Calculated properties

## tetragonal Li2TaNbO6 in P4/m, at 6 gigapascals
HSE06@PBE results
computed VBM–CBM gap: 3.9 eV

## monoclinic HfGeTi2O8 in P2
GGA-PBEsol results
computed VBM–CBM gap: 2.8 eV

## orthorhombic Li2CoCl4 in Cmmm, ε = +1.6% along [100], all other strain components zero
PBE0 results
computed VBM–CBM gap: 4.1 eV

## monoclinic Ga3PAs2 in Cc, under biaxial strain of +1.5% in the (010) plane
GGA-PBEsol results
average electron effective mass: 0.04 mₑ